Computed values

Q: What does GGA-PBEsol give for V5Ga2C3 (space group R-3m)?
A: The formation energy per atom is -0.60 eV atom⁻¹.

Q: What does r²SCAN give for Bi2O2S (space group Pnnm)?
A: The cell volume per atom is 18.1 Å³/atom.

Task: estimate the DD-r2SCANH result for ordered K0.5Li0.5F (space group C2/c).
Answer: DD-r²SCANH Eg(min. direct) − Eg(fundamental) 0.02 eV

Task: estimate the r2SCAN+rVV10 result for PbBr2 (space group P-3m1).
Answer: formation energy per atom -1.02 eV atom⁻¹
Experiment gives PbBr2 (PbCl2 type, Pnma) a formation enthalpy of -66.2 kcal/mol, or -0.957 eV/atom (298 K).

Q: What does r²SCAN give for the (10-12) Zr2Fe3Si surface (space group P63/mmc)?
A: The surface energy per unit area is 2.39 J/m^2.

Q: What does r2SCAN+rVV10 give for In2SbTe3 (space group Immm)?
A: The formation energy per atom is -0.26 eV atom⁻¹.

Task: estimate the r²SCAN result for Ca3Ga2S6 (space group R-3m).
Answer: r2SCAN electronic dielectric constant 5.06

Task: estimate the r²SCAN result for the (0001) SmRh2Pt surface (space group R-3m).
Answer: O adsorption energy (r2SCAN) -0.36 eV, CO adsorption energy (r2SCAN) -2.70 eV and r2SCAN adsorption energy of O relative to that of CO 2.343 eV

Task: estimate the HSE result for Ag2CdSiSeS3 (space group Cm).
Answer: formation energy per atom -0.54 eV atom⁻¹

Task: estimate the r2SCAN+rVV10 result for the (01-1) YAu3(NO2)4(NO3)16 surface (space group P-1) (remark: may be polar).
Answer: surface energy per unit area 0.36 J/m^2

Task: estimate the r2SCAN+rVV10 result for Mn2ZrSe6 (space group P-3m1).
Answer: cell volume per atom 22.5 Å³/atom

Task: estimate the a learned potential (on structures that it relaxed and DFT didn't) result for double perovskite La2FeCrO6 (space group P21/c) (ion: Cu, by: interstitial, directions: 1).
Answer: Em (Cu_i, lowest-barrier path, MLIP) 0.65 eV

Task: estimate the r²SCAN result for CoB (space group Pnma).
Answer: bulk modulus K 327 GPa

Task: estimate the r2SCAN+rVV10 result for ordered PbSe0.5S0.5 (space group R-3m).
Answer: calculated density 7.91 g/cc, ΔE vs. competing phases 4 meV atom⁻¹ and atomisation energy per atom 3.66 eV atom⁻¹

Q: What does r²SCAN give for the (011) W11Al4 surface (space group P-1)?
A: The surface energy per unit area is 3.02 J/m^2.

Q: What does GGA-PBEsol give for Dy2FeN3 (space group Immm)?
A: The calculated density is 9.60 g/cc and the ΔE vs. competing phases is -9 meV atom⁻¹.

Task: estimate the r2SCANh result for Ba7TiTa16O48 (space group P-31m).
Answer: theoretical electronic band gap 2.75 eV

Task: estimate the HSE result for Cu2HgSiSe3S (space group Cm).
Answer: theoretical direct gap Eg^dir 1.11 eV

Task: estimate the HSE result for Ga4TiO8 (space group C2/m).
Answer: theoretical electronic band gap 4.26 eV

Q: What does r2SCAN+U give for CuNi7Ta16O48 (space group P-1)?
A: The calculated density is 8.42 g/cc and the ΔE vs. competing phases is 4 meV atom⁻¹.

Q: What does r²SCAN give for MnNiAl2 (space group I4/mmm)?
A: The mean E_vac for a set of vacancies is 0.36 eV.

Task: estimate the r²SCAN result for Hg3CdTe4 (space group P-43m).
Answer: shear elastic modulus 14 GPa and Young's modulus (Y) 37 GPa

Q: What does r2SCAN+rVV10 give for Ba2BiNbO6 (space group R-3)?
A: The formation energy per atom is -2.76 eV atom⁻¹.

Q: What does r2SCAN+rVV10 give for chalcopyrite BeSnAs2 (space group I-42d)?
A: The net spin moment is 0.00 μB per atom.